Calculated properties

thermal ALD, film: Ti5Si3, starting surface: Ti5Si3(0001), mixed Si/Ti termination, pulse sequence: Ti(C6H6)2, SiH4, doses: 10 Pa for 2 s then 100 Pa for 10 s, with 5 s purges / a mean-field microkinetic model on RPBE//rev-vdW-DF2 (worse than guessing on published processes) (remark: this model missed its lab check; growth from the precursor alone may be false; the model has no sink for the precursor's carbon, so any that stays limits growth; self-limited growth, off the film's composition, with solid TiH2 favoured; growth that counts as self-limited may still rise with the dose) / net Si loading per cycle at T = 200 °C 1.1 atoms/nm² / net Ti loading per cycle at T = 200 °C 3.1 atoms/nm²